Calculated properties

SrIr4In2Ge4 (101) surface in No. 121; r2SCAN; E_surf: 1.5 J/m^2
MgP2 (110) surface in No. 15; r2SCAN; E_surf: 0.7 J/m^2
Nb3W5 (0001) surface in No. 166; r2SCAN; E_surf: 3.4 J/m^2
Zr4Ti3 in P63/m, (41-50) surface; r2SCAN; E_surf: 1.9 J/m^2
stannite-type CuZn2InS4 (110) surface; r2SCAN+rVV10; E_surf: 0.7 J/m^2
PbPt7(SO4)8 in P-1, (100) surface; r2SCAN (remark: perhaps lowered by a distortion); E_surf: 0.5 J/m^2
27R-SiC (01-12) surface; r2SCAN (remark: may be polar); E_surf: 3.3 J/m^2 [experiment: SiC (hexagonal, P63mc): mean surface energy 3 J/m²]
Zr8O3N2 (101) surface in No. 12; r2SCAN; E_surf: 1.7 J/m^2
KZnInSe3 (011) surface in No. 63; r2SCAN; E_surf: 0.3 J/m^2
half-Heusler ZrNiSn (100) surface, no spin; r2SCAN; E_surf: 2.0 J/m^2
K3PdHg2 (010) surface in No. 71; r2SCAN (remark: perhaps lowered by a distortion); E_surf: 0.1 J/m^2
MoSi2-type Ti2Zn (103) surface; r2SCAN; E_surf: 2.0 J/m^2
Cu2ZnGeSeS3 (010) surface in No. 8; r2SCAN+rVV10; E_surf: 0.7 J/m^2
LaScPt2Ge2 in P-3m1, (10-12) surface; r2SCAN; E_surf: 1.2 J/m^2
TmAgTe2 (10-11) surface in No. 164, another cut; r2SCAN+rVV10 (remark: may be polar); E_surf: 0.6 J/m^2
NaNdPt4 (331) surface in No. 216; r2SCAN+rVV10; E_surf: 1.8 J/m^2
LiTeBr4 (112) surface in No. 66; r2SCAN+rVV10; E_surf: 0.2 J/m^2
Zr3Ta2Ga3 (0001) surface in No. 193; r2SCAN+rVV10; E_surf: 2.5 J/m^2
Pr3Si2 (310) surface in No. 127; r2SCAN; E_surf: 1.1 J/m^2
Cu2ZnSnTe3Se (100) surface in No. 1; r2SCAN+rVV10; E_surf: 0.5 J/m^2
Sr7CaTa16O48 (20-1) surface in No. 8; r2SCAN; E_surf: 1.1 J/m^2
Sc2PdGe (111) surface in No. 225; r2SCAN; E_surf: 1.2 J/m^2
Mg3Te2Se in Cc, (101) surface; r2SCAN+rVV10; E_surf: 0.5 J/m^2
Cu2HgGeSe2S2 (001) surface in No. 5; r2SCAN; E_surf: 0.4 J/m^2
LiBaN (001) surface in No. 131; r2SCAN; E_surf: 0.6 J/m^2
BaPtAuSn2 in P4/nmm, (101) surface; r2SCAN (remark: perhaps lowered by a distortion); E_surf: 0.8 J/m^2
AgGe32Si31 in P-43m, (100) surface; r2SCAN; E_surf: 1.3 J/m^2
Sr24Hf6O35Se (210) surface in No. 1; r2SCAN; E_surf: 0.8 J/m^2
Sc7Al8TaF48 (01-1) surface in No. 2; r2SCAN (remark: may be polar); E_surf: 0.8 J/m^2
ScZrN2 (110) surface in No. 123; r2SCAN; E_surf: 1.5 J/m^2
inverse Heusler Fe2CoGa (111) surface; r2SCAN; E_surf: 2.2 J/m^2
Y5Ir3 (110) surface in No. 130; r2SCAN; E_surf: 1.3 J/m^2